Crystal & Symmetry & System & Method & Result \\
\hline
Ga2Hg2Se3Te & R3m, rhombohedral & - & LDA & mean atomic volume 27.5 A^3/atom \\
Mo6As5P & P-62m, hexagonal & - & PET-OMat-S (machine-learned potential) & formation energy -0.29 eV per atom \\
Pb2ZnMgAs4 & I-4, tetragonal & +2.4% uniaxial strain along [100], other dimensions held & r2SCAN & avg. NN distance rNN 2.574 Å; shortest Mg–neighbor distance in the first coordination shell 2.632 Å; largest Mg–ligand distance in the first coordination shell 2.634 Å \\
WV3Si2C2 & P3m1, trigonal & - & PBEsol & intrinsic resistivity at 300 K 36.4 uOhm cm \\